First-principles data

formula	symmetry	case	functional	minimum distance between the two germanium atoms [Å]
Al7In4GeP12	P1, No. 1	close dopant pair	HSE06	4.149
Al7GeC4O4	R3m, No. 160	intermediate pair	r2SCAN	4.233
Ta6GeSe11	P-62m	close pair	r2SCAN+D3(BJ)	2.774
In7GeN6As2	P1, No. 1	intermediate pair	r2SCAN	4.096
Bi6O3GeS5	Cm, No. 8	close dopant pair	r2SCAN+rVV10	3.287
In6Al5GeP10Sb2	Cm	close pair	r2SCAN	3.862
Al13Ge2P10Sb5	P1, No. 1	close dopant pair	r2SCAN	3.864